Computed values

Crystal, Symmetry, Case, Theory, Remark, Result
bare Cu2O(111), -, "top Cu atom (originally bonded to 1 O) carrying 1 Cl and 2 NH3 (the surface has 1 H on its O atoms), 1.24 nm² cell", r²SCAN+rVV10, a state may be metastable; another spin state is close in energy; its electronic state is in doubt, net Bader charge on the Cu atom 0.57 e; net Bader charge of all ligands -0.36 e; outward displacement of the Cu atom 2.99 Å; number of surface atoms still bonded to the Cu atom 0
ordered In0.25Al0.75P, #215, "Cu incorporated on the In sublattice, ordered alloy", r²SCAN, this charge state isn't settled, Bader charge on Cu for defect charge state q = +1 0.40 e; Bader charge on Cu for defect charge state q = 0 0.39 e